{"formula": "SnSi3C2Ge2", "sg": "Cm, no. 8", "case": "+2% uniaxial strain along [001]", "xc": "PBEsol", "maximum first-shell bond length around carbon [Å]": 2.228, "average lateral strain [%]": -0.556}